First-principles data

PBEsol predicts that tetragonal PbTaNO$_2$ [P4/mmm, tetragonal] (same cell size and shape as BaTaNO$_2$) has a hole mass (harmonic mean over directions) of 0.341 m_e, a shear modulus (Hill average) of 104.0 GPa, a Young's modulus (Hill average) of 263.0 GPa, an elastic constant C11 of 335.6 GPa and an elastic constant C12 of 94.96 GPa.
r2SCAN+D3(BJ) gives monoclinic C$_{16}$F$_8$I$_2$ [P2$_1$/c, monoclinic] (remark: doubtful) a hole mass (harmonic mean over directions) of 5.589 m_e.